DFT-r2SCAN gives S bound to the Mo vacancy in Mo₃Si (trimolybdenum silicide) (No. 223) (S coordinated by 6 Mo and 3 Si) a smallest ħω of the three localized S modes in a rigid host lattice of 17 meV, a second-lowest of the three local vibrational mode energies of S (host atoms fixed) of 38 meV and a highest of the three localised-mode energies of sulfur (frozen host) of 45 meV.